Computed values

According to MS0, Ag2Al2STeSe2 (C2) has a calculated band gap of 1.80 eV.